{"compound": "LuNbSe4", "space_group": "C2/c", "method": "r²SCAN", "remark": "doubtful: the gap is so narrow that the bands may be crossed or inverted", "calculated VBM–CBM gap [eV]": 0.0}
{"compound": "CoPt2Pd2", "space_group": "I4mm", "method": "EAM (force field)", "remark": "without LO-TO splitting", "highest optical phonon frequency at Γ [cm^-1]": 243}
{"compound": "L12 NiPt3", "space_group": "Pm-3m", "method": "r2SCAN+rVV10", "cell volume per atom [Å³/atom]": 14}
{"compound": "HgMg4S2Se3", "space_group": "R3m, #160", "system": "sheared by +2.4% between the [11-20] and [0001] axes", "method": "r²SCAN", "E_strain [meV per atom]": 0.701, "τ [GPa]": 0.369}
{"compound": "Al2GaScN4", "space_group": "Pmm2, #25", "method": "DSH", "calculated VBM–CBM gap [eV]": 4.4}
{"compound": "LaMg", "space_group": "Cmcm", "method": "LAK", "remark": "doubtful: it includes the strain energy of another functional's geometry", "E_f [eV/atom]": 0.0, "experiment": "LaMg (ζ): formation enthalpy = -18 kJ/mol, or -0.0933 eV/atom"}
{"compound": "Sn3AgAu4", "space_group": "Pmm2, #25", "system": "uniaxial [001] strain of +2%", "method": "r²SCAN", "maximum distance from Ag to its first-shell neighbors [Å]": 2.838, "average Poisson strain [%]": -0.877}
{"compound": "SnB2ZrS3O3", "space_group": "P1, #1", "method": "PBE0-1/3", "calculated minimum direct band gap [eV]": 4.446, "VRH shear modulus G [GPa]": 19.62, "Young's modulus (Voigt–Reuss–Hill average) [GPa]": 50.84, "Poisson's ratio (Voigt–Reuss–Hill average)": 0.296, "polycrystalline longitudinal sound velocity [km/s]": 4.426, "transverse elastic wave velocity in the polycrystal [km/s]": 2.385}
{"compound": "NaFePb2O6", "space_group": "R3", "method": "PBEsol", "remark": "doubtful", "cell volume per atom [Å³/atom]": 13}
{"compound": "Ag2Y2SeS3", "space_group": "Cm, #8", "method": "PBEsol", "hole eff. mass (directional harmonic avg.) [m_0]": 0.410, "VRH shear modulus G [GPa]": 21.83, "Young's modulus (Voigt–Reuss–Hill average) [GPa]": 57.97, "highest Γ-point phonon frequency of the simulation cell [cm^-1]": 284.4, "excess enthalpy over a mechanical mixture of C2/m YAgS2 and C2/m YAgSe2 [meV per atom]": 4.415, "Poisson's ratio (Voigt–Reuss–Hill average)": 0.328}
{"compound": "Sn3GeS2Se6", "space_group": "P3m1", "system": "+2.4% uniaxial strain along [1-100], other dimensions held", "method": "SevenNet-0+D3(BJ) (machine-learned potential)", "min. optical phonon freq. at Γ (imag. as negative) [cm^-1]": 11.58}
{"compound": "ZrPbO4", "space_group": "I41md", "method": "GW (G0W0 from HSE06)", "calculated minimum direct band gap [eV]": 2.390}
{"compound": "SrBaLiO6I", "space_group": "R3, #146", "method": "PBEsol", "calculated minimum direct band gap [eV]": 2.399}
{"compound": "La3Te2S", "space_group": "P-3m1, #164", "method": "SCAN+rVV10", "mean density of states in a window of roughly ±0.2 eV centred on E_F [states/eV per atom]": 0.649}
{"compound": "YGdO2F2", "space_group": "C2/m, #12", "method": "r²SCAN", "VRH shear modulus G [GPa]": 66.89, "Young's modulus (Voigt–Reuss–Hill average) [GPa]": 173.7, "highest Γ-point phonon frequency of the simulation cell [cm^-1]": 560.7, "largest on-site spin moment [Bohr magnetons]": 6.922, "excess enthalpy over a mechanical mixture of R-3m GdOF and R-3m YOF [meV per atom]": 1.861, "Poisson's ratio (Voigt–Reuss–Hill average)": 0.298}
{"compound": "Cd2Sc", "space_group": "P6/mmm, #191", "system": "at the lattice parameters of ScZn2", "method": "BEEF-vdW", "min. optical phonon freq. at Γ (imag. as negative) [cm^-1]": -32.56}